Within r²SCAN+U, CoO₂ (Pnnm, no. 58) is found to have a shear modulus of elasticity of 152 GPa and a Young modulus of 378 GPa.

PbPdZr (F4̄3m, no. 216) was studied in r²SCAN, where its shear modulus of elasticity equals 39 GPa and its Young modulus equals 106 GPa.

Within r²SCAN+rVV10, SiClF₃ (R3m, no. 160) is found to have a shear modulus of elasticity of 5 GPa and a Young modulus of 12 GPa.

CsTe₂O₆ (R3̄m, no. 166) was studied in r²SCAN, where its shear modulus of elasticity equals 75 GPa and its Young modulus equals 186 GPa.

CuTlO (P2₁/m, no. 11) was studied in r²SCAN+U, where its shear modulus of elasticity equals 8 GPa and its Young modulus equals 22 GPa.

NbTbO₄ (P2/c, no. 13) was studied in r²SCAN, where its shear modulus of elasticity equals 71 GPa and its Young modulus equals 187 GPa.

Within r²SCAN, NbLaO₄ (P2/c, no. 13) is found to have a shear modulus of elasticity of 57 GPa and a Young modulus of 151 GPa.

Cu₃Sc₂Sb₃ (Imm2, no. 44) was studied in r²SCAN, where its shear modulus of elasticity equals 49 GPa and its Young modulus equals 122 GPa.

Within r²SCAN+rVV10, In₇As₅S₃ (Cm, no. 8) is found to have a shear modulus of elasticity of 23 GPa and a Young modulus of 60 GPa.

Within r²SCAN, Tc₅W₂Ge₂ (I4mm, no. 107) is found to have a shear modulus of elasticity of 75 GPa and a Young modulus of 207 GPa.

Within r²SCAN+rVV10, In₂GeO₂N₂ (Imma, no. 74) is found to have a shear modulus of elasticity of 92 GPa and a Young modulus of 238 GPa.

Sn₂HfO₆ (P4₂/mnm, no. 136) was studied in r²SCAN, where its shear modulus of elasticity equals 101 GPa and its Young modulus equals 262 GPa.